crystal  space group  case  functional  remark  result
orthorhombic MgHg₂Te₃  Cmc2₁  -  r2SCAN+rVV10  -  rms displacement along one axis at 0 K (Mg) 0.065 Å; rms displacement along one axis at 0 K (Hg) 0.049 Å; rms displacement along one axis at 0 K (Te) 0.044 Å
CsN₃(110)/SiC₂N₄(111) junction  -  -  r2SCAN+rVV10  -  work of separation 0.35 J/m²
tetragonal BaGaAlS₄  P4/nbm  hole-type charge carriers  HSE06 + spin-orbit coupling  -  Seebeck coefficient at 600 K (doping 1e+18 per cm³) 686 μV/K; Seebeck coefficient at 600 K (doping 1e+19 per cm³) 488 μV/K; Seebeck coefficient at 600 K (doping 1e+20 per cm³) 294 μV/K; Seebeck coefficient at 600 K (doping 1e+21 per cm³) 116 μV/K
tetragonal Ag₂Au₂Sb  P4/mbm  -  DFT (r2SCAN)  -  field gradient Vzz (Au) 5.60 ×10²¹ V/m²; field gradient's asymmetry (Au) 0.48; quadrupole coupling size (Au) 74.0 MHz; highest NQR line (Au) 38.4 MHz
tetragonal NiRh₄ZnIn₂  P4/mmm  -  r2SCAN + spin-orbit coupling  -  orbital moments (spins along c, Rh) 0.019 μB; orbital moments (spins along [110], Ni) 0.099 μB; orbital moments (spins along [110], Rh) 0.017 μB
hexagonal LaFe₂Ga₉  P6/mmm  -  r2SCAN + spin-orbit coupling  -  magnetic anisotropy constant 0.0041 MJ/m³; magnetic anisotropy energy 0.0026 meV per magnetic atom
orthorhombic CuRhSnS₄  Imma  -  HSE06 + spin-orbit coupling  -  undoped conductivity over relaxation time (a, 900 K) 0.00072 ×10¹⁸ per Ω m s; undoped conductivity over relaxation time (b, 900 K) 0.00075 ×10¹⁸ per Ω m s; undoped conductivity over relaxation time (c, 900 K) 0.00074 ×10¹⁸ per Ω m s
monoclinic Ca₂Si₅N₈  Cc  -  DFT (r2SCAN)  -  switching barrier upper bound 264 meV/atom; polar well depth upper bound 66.5 meV/atom; ideal switching field upper bound 306 MV/cm; non-polar reference's energy above the crystal 182 meV/atom
monoclinic Ba₈SbP₄  C2/m  -  r2SCAN+rVV10  -  net magnetic moment 0.00 μB/atom
monoclinic Ag₃HfF₇  Cm  niobium substituting for hafnium, in the growth limit that most favours this defect  r2SCAN with HSE06 band edges  further charges may be stable  formation energy with Fermi level in mid gap 0.12 eV
rhombohedral Bi₂MnTiO₆  R3  -  r2SCAN+U  -  rms displacement at 298 K (Bi, c) 0.083 Å; rms displacement at 298 K (Bi, perpendicular to c) 0.098 Å; rms displacement at 298 K (Mn, c) 0.088 Å; rms displacement at 298 K (Mn, perpendicular to c) 0.091 Å; rms displacement at 298 K (Ti, c) 0.078 Å; rms displacement at 298 K (Ti, perpendicular to c) 0.081 Å
tetragonal Nb₅Au₂  I4/mmm  -  DFT (r2SCAN)  -  field gradient Vzz (Au) -10.7 ×10²¹ V/m²; field gradient's asymmetry (Au) 0.00; quadrupole coupling size (Au) 142 MHz; highest NQR line (Au) 71.0 MHz
tetragonal TiIrPdZn  I4̄m2  -  DFT (r2SCAN)  -  field gradient Vzz (Ir) 6.26 ×10²¹ V/m²; field gradient's asymmetry (Ir) 0.00
SrMgCr(PO4)2  P-1  at 300 K  r2SCAN+U  -  lattice thermal conductivity within one 100 nm grain (a) 1.8 W/(m K); lattice thermal conductivity within one 100 nm grain (c) 1.6 W/(m K)
tetragonal LaIrBN  P4/nmm  -  DFT (r2SCAN)  -  field gradient Vzz (Ir) 55.0 ×10²¹ V/m²; field gradient's asymmetry (Ir) 0.00
Au(001) coating on C(001) (diamond structure)  -  -  r2SCAN+rVV10  this method failed its lab check  contact angle 36 degrees
hexagonal K₃NaOs₂O₉  P6₃/mmc  -  DFT (r2SCAN)  -  field gradient Vzz (Os) -12.1 ×10²¹ V/m²; field gradient's asymmetry (Os) 0.97
trigonal Sb₄SiTe₇  P3̄m1  n-type carriers  HSE06 + spin-orbit coupling  -  Seebeck coefficient at 600 K (doping 1e+18 per cm³) 31 μV/K; Seebeck coefficient at 600 K (doping 1e+20 per cm³) -126 μV/K
monoclinic CuHgPuO₅  C2/c  -  r2SCAN+U  -  field gradient Vzz (Hg) -58.9 ×10²¹ V/m²; field gradient's asymmetry (Hg) 0.43
Cs2AgAuBr2Cl4  I4/mmm  -  r2SCAN+rVV10 shifted to the HSE06 gap  -  refractive index at 589 nm 1.63
orthorhombic Ni₆Pd₅Pt  Immm  -  DFT (r2SCAN)  -  field gradient Vzz (Pt) 2.76 ×10²¹ V/m²; field gradient's asymmetry (Pt) 0.34
Sb(0001)/SiO₂(101) (I4̄2d) junction  -  -  r2SCAN+rVV10  this method failed a lab check: work of separation  work of separation 0.13 J/m²
monoclinic Na₂PbUCl₈  P2/m  -  r2SCAN+U shifted to the HSE06 gap  -  efficiency of an ideal solar cell 0.5 μm thick by direct absorption 1.2 %
AgScV2O7  C2  -  DFT (r2SCAN)  -  rms displacement along one axis at 298 K (Ag) 0.190 Å; rms displacement along one axis at 298 K (Sc) 0.080 Å; rms displacement along one axis at 298 K (V) 0.082 Å; rms displacement along one axis at 298 K (O) 0.116 Å
monoclinic Ca₃Au  P2₁/m  -  DFT (r2SCAN)  -  field gradient Vzz (Au) -10.2 ×10²¹ V/m²; field gradient's asymmetry (Au) 0.81; quadrupole coupling size (Au) 135 MHz; highest NQR line (Au) 74.7 MHz
tetragonal Mg₃Au₂  I4/mmm  197Au Mössbauer resonance  DFT (r2SCAN)  -  quadrupole splitting (Au) -0.63 mm/s; field gradient Vzz (Au) -5.96 ×10²¹ V/m²; field gradient's asymmetry (Au) 0.00
triclinic C₃₀H₁₆N₄  P1̄  -  r2SCAN+rVV10 shifted to the HSE06 gap  -  direct absorption at 589 nm 44 per μm
tetragonal MgBeSn₂As₄  I4̄  oxygen substituting for arsenic  hybrid DFT (HSE06)  -  transition level above valence band (+1/0) 0.32 eV; transition level below conduction band (+1/0) 0.95 eV; transition level above valence band (0/-1) 0.50 eV; transition level below conduction band (0/-1) 0.76 eV
monoclinic Mn₄As₃  C2/m  -  DFT (r2SCAN)  -  states at Fermi level 0.37 per eV per atom; unenhanced Sommerfeld coefficient 6.09 mJ/(mol K²)
tetragonal SrRuO₄  I4₁/amd  -  r2SCAN + spin-orbit coupling  -  magnetic anisotropy constant 0.32 MJ/m³; magnetic anisotropy energy 0.20 meV per magnetic atom
monoclinic RbZn₄(BO₃)₃  P2/c  rubidium interstitial, in the growth limit that most favours this defect  r2SCAN with HSE06 band edges  further charges may be stable  formation energy with Fermi level in mid gap 1.28 eV
trigonal Ba₃GaSn₂O₉  P3̄m1  -  DFT (r2SCAN)  -  Curie temperature 79 K